DFT results

[RPBE//r2SCAN+rVV10] single-layer MoS2 with 2.9 adsorbed O atoms per nm², removal of one surface atom as SO2(g), surface unit cell of 1.40 nm² (remark: not checked against measurements; an upper bound; this coverage is unstable against its neighbours, or a lower structure was missed): removal energy at the easiest site found, with any ligands taken from the surface = -0.02 eV